With r²SCAN, we obtain for wurtzite magnesium sulfide an isotropic average of the lattice thermal conductivity tensor at 300 K of 40.09 W/m-K, a phonon thermal conductivity κ_ph in the plane normal to c at 300 K of 39.72 W/m-K, a lattice thermal conductivity in the c direction at 300 K of 40.84 W/m-K and a mean phonon thermal conductivity κ_ph at 300 K, excluding phonon-isotope scattering of 42.52 W/m-K.